First-principles data

| crystal | space group | method | longest distance from As to its first shell of neighbours [Å] |
|---|---|---|---|
| orthorhombic Mg$_2$AsO$_5$ | Pnnm | GGA-PBEsol | 1.713 |